Calculated properties

perovskite SrZrO3 with 2 N for O and 1 O vacancy in 8 formula units, lowest arrangement found, stress-free, space group P1, pseudocubic axes a ≤ b ≤ c, single domain at 0 K and fixed strain by DFT (LDA) (remark: the same calculation in r2SCAN+rVV10 missed its lab check; the cell is polar, so this may be a frozen ferroelectric's response) -> lowest principal static permittivity 27.4, middle principal static permittivity 31.2, highest principal static permittivity 43.7